Fe2Mo3O12 (P21/c): theory against experiment

Formation energy. Calculations give -1.855 eV/atom with r2SCAN+U. In the lab it is -702 kcal/mol, or -1.79 eV/atom (formation enthalpy, 298 K) and -2937 kJ/mol, or -1.791 eV/atom (formation enthalpy).